Computed values

Q: What does GGA-PBEsol give for TiWO4 (space group No. 31) (+2% biaxial strain in the (001) plane)?
A: The volume is 11 Å³ per atom.

Q: What does GGA-PBE give for GaInCu2O4 (space group No. 164) (-1% biaxial strain in the (10-10) plane)?
A: The electron effective mass is 0.46 electron masses.